First-principles data

At the MS-PBEl level, SnIn<sub>6</sub>Sr<sub>2</sub> (#164) (remark: doubtful) shows a N(E) within ~0.2 eV of E<sub>F</sub> of 0.460 states/eV per atom.
According to DFT-PBEsol, BiSn<sub>3</sub>Ni<sub>4</sub> (#8) has a crystallographic density D<sub>x</sub> of 9.646 g/cc, an average nearest-neighbor distance ⟨d<sub>NN</sub>⟩ of 2.546 Å, a unit-cell parameter a of 7.923 Å, a unit cell dimension b of 10.08 Å, a lattice parameter c of 3.976 Å and a conventional-cell β of 119.9 °.
At the CHGNet 0.3.0+D3(BJ) (machine-learned potential) level, C<sub>16</sub>H<sub>14</sub>IN<sub>3</sub>S<sub>2</sub> (#1) (at 6 GPa) shows a V/N of 8.1 Å3/atom.
According to DFT-HSE06, Li<sub>2</sub>HPS<sub>4</sub> (#1) (ε_[100] = -1%, uniaxial) (remark: doubtful: two programs disagree under PBEsol) has a unit-cell parameter a of 5.332 Å, a unit cell dimension b of 5.507 Å, a shortest H–neighbor distance in the first coordination shell of 1.349 Å and a maximum first-shell bond length around hydrogen of 1.349 Å.